[r2SCAN meta-GGA] Rh-doped Σ9 (114)[1-10] symmetric tilt grain boundary in bcc Mo, solute swapped for a Mo atom 1.3 Å from the plane of the boundary, one per 0.84 nm² of boundary area (remark: this method missed its lab check): energy of the segregated solute minus that of the solute on a substitutional site in bulk Mo = -0.91 eV